| Formula | Symmetry | Functional | Result |
|---|---|---|---|
| tetragonal ScIr4CuGa2 intermetallic | P4/mmm, no. 123 | r2SCAN | Drude plasma frequency 4.43 eV; root-mean-square Fermi velocity 6.01 ×10⁵ m/s; resistivity–mean free path product (ρλ) 15.6 ×10⁻¹⁶ Ω m²; ħω_p,min 4.37 eV; plasma frequency along the direction where it is highest 4.54 eV; ρλ along the most favorable axis 15.3 ×10⁻¹⁶ Ω m² |
| orthorhombic SrAg5In2 intermetallic | Immm, no. 71 | r2SCAN | Drude plasma frequency 5.42 eV; root-mean-square Fermi velocity 8.45 ×10⁵ m/s; resistivity–mean free path product (ρλ) 14.8 ×10⁻¹⁶ Ω m²; ħω_p,min 5.05 eV; plasma frequency along the direction where it is highest 5.68 eV; ρλ along the most favorable axis 13.6 ×10⁻¹⁶ Ω m² |
| tetragonal lanthanum palladium platinum arsenide (La2Pd3PtAs4) | P-4m2, no. 115 | r2SCAN | Drude plasma frequency 3.85 eV; root-mean-square Fermi velocity 6.05 ×10⁵ m/s; resistivity–mean free path product (ρλ) 20.8 ×10⁻¹⁶ Ω m²; ħω_p,min 2.64 eV; plasma frequency along the direction where it is highest 4.33 eV; ρλ along the most favorable axis 16.2 ×10⁻¹⁶ Ω m² |
| monoclinic Ca4PtAg3 intermetallic | Pm, no. 6 | r2SCAN | Drude plasma frequency 4.01 eV; root-mean-square Fermi velocity 5.90 ×10⁵ m/s; resistivity–mean free path product (ρλ) 19.4 ×10⁻¹⁶ Ω m²; ħω_p,min 3.57 eV; plasma frequency along the direction where it is highest 4.46 eV; ρλ along the most favorable axis 16.1 ×10⁻¹⁶ Ω m² |
| orthorhombic MgAuZn2 intermetallic | Cmcm, no. 63 | r2SCAN | Drude plasma frequency 6.90 eV; root-mean-square Fermi velocity 10.3 ×10⁵ m/s; resistivity–mean free path product (ρλ) 11.3 ×10⁻¹⁶ Ω m²; ħω_p,min 5.20 eV; plasma frequency along the direction where it is highest 8.55 eV; ρλ along the most favorable axis 7.55 ×10⁻¹⁶ Ω m² |
| monoclinic titanium niobium carbide (Ti5NbC3) | C2/m, no. 12 | r2SCAN | Drude plasma frequency 3.12 eV; root-mean-square Fermi velocity 2.97 ×10⁵ m/s; resistivity–mean free path product (ρλ) 16.1 ×10⁻¹⁶ Ω m²; ħω_p,min 2.87 eV; plasma frequency along the direction where it is highest 3.34 eV; ρλ along the most favorable axis 13.7 ×10⁻¹⁶ Ω m² |
| orthorhombic strontium gold tin silicide (Sr2Au6SnSi) | Pmmn, no. 59 | r2SCAN | Drude plasma frequency 4.02 eV; root-mean-square Fermi velocity 6.46 ×10⁵ m/s; resistivity–mean free path product (ρλ) 21.0 ×10⁻¹⁶ Ω m²; ħω_p,min 3.38 eV; plasma frequency along the direction where it is highest 4.86 eV; ρλ along the most favorable axis 15.3 ×10⁻¹⁶ Ω m² |
| monoclinic Pd2Au5Zn5 intermetallic | C2/m, no. 12 | r2SCAN | Drude plasma frequency 6.28 eV; root-mean-square Fermi velocity 8.93 ×10⁵ m/s; resistivity–mean free path product (ρλ) 12.0 ×10⁻¹⁶ Ω m²; ħω_p,min 5.97 eV; plasma frequency along the direction where it is highest 6.62 eV; ρλ along the most favorable axis 11.4 ×10⁻¹⁶ Ω m² |
| orthorhombic Ag6Zn5Ga intermetallic | Cmmm, no. 65 | r2SCAN | Drude plasma frequency 8.06 eV; root-mean-square Fermi velocity 13.2 ×10⁵ m/s; resistivity–mean free path product (ρλ) 10.4 ×10⁻¹⁶ Ω m²; ħω_p,min 7.84 eV; plasma frequency along the direction where it is highest 8.42 eV; ρλ along the most favorable axis 9.46 ×10⁻¹⁶ Ω m² |
| cubic VFe2Co intermetallic | F-43m, no. 216 | r2SCAN | Drude plasma frequency 4.08 eV; root-mean-square Fermi velocity 3.68 ×10⁵ m/s; resistivity–mean free path product (ρλ) 11.5 ×10⁻¹⁶ Ω m²; spin polarization of the current 56 % |
| monoclinic PdAu3Sn4 intermetallic | P2/c, no. 13 | r2SCAN | Drude plasma frequency 6.17 eV; root-mean-square Fermi velocity 9.14 ×10⁵ m/s; resistivity–mean free path product (ρλ) 12.6 ×10⁻¹⁶ Ω m²; ħω_p,min 5.63 eV; plasma frequency along the direction where it is highest 6.63 eV; ρλ along the most favorable axis 11.1 ×10⁻¹⁶ Ω m² |
| hexagonal Hf4GaC2Bi | P-6m2, no. 187 | r2SCAN | Drude plasma frequency 4.43 eV; root-mean-square Fermi velocity 7.01 ×10⁵ m/s; resistivity–mean free path product (ρλ) 18.4 ×10⁻¹⁶ Ω m²; ħω_p,min 1.82 eV; plasma frequency along the direction where it is highest 5.27 eV; ρλ along the most favorable axis 13.2 ×10⁻¹⁶ Ω m² |
| trigonal AsP | P3m1, no. 156 | r²SCAN+rVV10 | Drude plasma frequency 0.91 eV; root-mean-square Fermi velocity 3.19 ×10⁵ m/s; resistivity–mean free path product (ρλ) 201 ×10⁻¹⁶ Ω m²; ħω_p,min 0.85 eV; plasma frequency along the direction where it is highest 1.02 eV; ρλ along the most favorable axis 161 ×10⁻¹⁶ Ω m² |
| CrGa4 | Im-3m | r2SCAN | Drude plasma frequency 1.48 eV; root-mean-square Fermi velocity 4.36 ×10⁵ m/s; resistivity–mean free path product (ρλ) 110 ×10⁻¹⁶ Ω m² |
| BaNi2In3 | Cmcm | r2SCAN | Drude plasma frequency 2.91 eV; root-mean-square Fermi velocity 3.38 ×10⁵ m/s; resistivity–mean free path product (ρλ) 21.5 ×10⁻¹⁶ Ω m²; ħω_p,min 2.81 eV; plasma frequency along the direction where it is highest 2.98 eV; ρλ along the most favorable axis 18.1 ×10⁻¹⁶ Ω m² |
| orthorhombic Ti11Co4Pd9 intermetallic | Cmmm, no. 65 | r2SCAN | Drude plasma frequency 2.26 eV; root-mean-square Fermi velocity 1.97 ×10⁵ m/s; resistivity–mean free path product (ρλ) 21.1 ×10⁻¹⁶ Ω m²; ħω_p,min 2.05 eV; plasma frequency along the direction where it is highest 2.50 eV; ρλ along the most favorable axis 18.1 ×10⁻¹⁶ Ω m² |
| orthorhombic calcium hafnium fluoride (CaHf2F11) | Ibam, no. 72 | r2SCAN | Drude plasma frequency 0.48 eV; root-mean-square Fermi velocity 0.40 ×10⁵ m/s; resistivity–mean free path product (ρλ) 94.9 ×10⁻¹⁶ Ω m²; ħω_p,min 0.42 eV; plasma frequency along the direction where it is highest 0.51 eV; ρλ along the most favorable axis 78.1 ×10⁻¹⁶ Ω m² |
| trigonal La3As2Te | P-3m1, no. 164 | r²SCAN+rVV10 | Drude plasma frequency 3.07 eV; root-mean-square Fermi velocity 6.37 ×10⁵ m/s; resistivity–mean free path product (ρλ) 33.6 ×10⁻¹⁶ Ω m²; ħω_p,min 2.07 eV; plasma frequency along the direction where it is highest 3.46 eV; ρλ along the most favorable axis 26.6 ×10⁻¹⁶ Ω m² |
| orthorhombic TiV4Ga intermetallic | Cmmm, no. 65 | r2SCAN | Drude plasma frequency 2.09 eV; root-mean-square Fermi velocity 1.96 ×10⁵ m/s; resistivity–mean free path product (ρλ) 22.8 ×10⁻¹⁶ Ω m²; ħω_p,min 1.91 eV; plasma frequency along the direction where it is highest 2.28 eV; ρλ along the most favorable axis 18.6 ×10⁻¹⁶ Ω m² |
| ScCo5Ga7 | Imm2 | r2SCAN | Drude plasma frequency 3.17 eV; root-mean-square Fermi velocity 3.42 ×10⁵ m/s; resistivity–mean free path product (ρλ) 19.4 ×10⁻¹⁶ Ω m²; ħω_p,min 2.65 eV; plasma frequency along the direction where it is highest 3.66 eV; ρλ along the most favorable axis 15.6 ×10⁻¹⁶ Ω m² |
| Ba2AgGa4Si3 | P-4m2 | r2SCAN | Drude plasma frequency 3.91 eV; root-mean-square Fermi velocity 5.75 ×10⁵ m/s; resistivity–mean free path product (ρλ) 22.1 ×10⁻¹⁶ Ω m²; ħω_p,min 1.49 eV; plasma frequency along the direction where it is highest 4.67 eV; ρλ along the most favorable axis 16.1 ×10⁻¹⁶ Ω m² |
| monoclinic PdGeSb | P21/c, no. 14 | r2SCAN | Drude plasma frequency 2.09 eV; root-mean-square Fermi velocity 5.20 ×10⁵ m/s; resistivity–mean free path product (ρλ) 64.7 ×10⁻¹⁶ Ω m²; ħω_p,min 1.92 eV; plasma frequency along the direction where it is highest 2.18 eV; ρλ along the most favorable axis 57.5 ×10⁻¹⁶ Ω m² |
| MgCu4 | I4/m | r2SCAN | Drude plasma frequency 8.32 eV; root-mean-square Fermi velocity 10.8 ×10⁵ m/s; resistivity–mean free path product (ρλ) 7.74 ×10⁻¹⁶ Ω m²; ħω_p,min 8.30 eV; plasma frequency along the direction where it is highest 8.33 eV; ρλ along the most favorable axis 7.68 ×10⁻¹⁶ Ω m² |
| monoclinic Ba2Ni2Sb2N | C2/m, no. 12 | r2SCAN | Drude plasma frequency 2.70 eV; root-mean-square Fermi velocity 3.55 ×10⁵ m/s; resistivity–mean free path product (ρλ) 26.1 ×10⁻¹⁶ Ω m²; ħω_p,min 1.39 eV; plasma frequency along the direction where it is highest 3.28 eV; ρλ along the most favorable axis 18.4 ×10⁻¹⁶ Ω m² |
| tetragonal NbRhPt14 intermetallic | P4/mmm, no. 123 | r2SCAN | Drude plasma frequency 4.97 eV; root-mean-square Fermi velocity 3.35 ×10⁵ m/s; resistivity–mean free path product (ρλ) 7.39 ×10⁻¹⁶ Ω m²; ħω_p,min 4.42 eV; plasma frequency along the direction where it is highest 5.22 eV; ρλ along the most favorable axis 6.91 ×10⁻¹⁶ Ω m² |
| ScSn | Pnma | r2SCAN | Drude plasma frequency 3.35 eV; root-mean-square Fermi velocity 4.54 ×10⁵ m/s; resistivity–mean free path product (ρλ) 20.2 ×10⁻¹⁶ Ω m²; ħω_p,min 1.90 eV; plasma frequency along the direction where it is highest 4.94 eV; ρλ along the most favorable axis 9.13 ×10⁻¹⁶ Ω m² |
| rhombohedral Ta2CSb2 | R-3m, no. 166 | r²SCAN+rVV10 | Drude plasma frequency 5.20 eV; root-mean-square Fermi velocity 7.03 ×10⁵ m/s; resistivity–mean free path product (ρλ) 14.2 ×10⁻¹⁶ Ω m²; ħω_p,min 1.06 eV; plasma frequency along the direction where it is highest 6.32 eV; ρλ along the most favorable axis 9.71 ×10⁻¹⁶ Ω m² |
| V2Fe3Zn | P4/mmm | r2SCAN | Drude plasma frequency 2.89 eV; root-mean-square Fermi velocity 2.54 ×10⁵ m/s; resistivity–mean free path product (ρλ) 16.7 ×10⁻¹⁶ Ω m²; ħω_p,min 1.65 eV; plasma frequency along the direction where it is highest 3.34 eV; ρλ along the most favorable axis 12.9 ×10⁻¹⁶ Ω m² |
| tetragonal Fe2RuIr9 intermetallic | P4/mmm, no. 123 | r2SCAN | Drude plasma frequency 4.04 eV; root-mean-square Fermi velocity 3.33 ×10⁵ m/s; resistivity–mean free path product (ρλ) 11.4 ×10⁻¹⁶ Ω m²; ħω_p,min 3.33 eV; plasma frequency along the direction where it is highest 4.35 eV; ρλ along the most favorable axis 9.91 ×10⁻¹⁶ Ω m² |
| Mg2Pt8Sb | P4/mmm | r2SCAN | Drude plasma frequency 4.49 eV; root-mean-square Fermi velocity 4.28 ×10⁵ m/s; resistivity–mean free path product (ρλ) 11.9 ×10⁻¹⁶ Ω m²; ħω_p,min 3.86 eV; plasma frequency along the direction where it is highest 4.78 eV; ρλ along the most favorable axis 10.5 ×10⁻¹⁶ Ω m² |
| tetragonal ZrTi2Fe3 intermetallic | P4/mmm, no. 123 | r2SCAN | Drude plasma frequency 5.19 eV; root-mean-square Fermi velocity 4.36 ×10⁵ m/s; resistivity–mean free path product (ρλ) 9.20 ×10⁻¹⁶ Ω m²; ħω_p,min 4.68 eV; plasma frequency along the direction where it is highest 5.43 eV; ρλ along the most favorable axis 8.17 ×10⁻¹⁶ Ω m² |
| L21 Ni2ZnGe | - | r2SCAN | Drude plasma frequency 6.94 eV; root-mean-square Fermi velocity 7.02 ×10⁵ m/s; resistivity–mean free path product (ρλ) 7.20 ×10⁻¹⁶ Ω m² |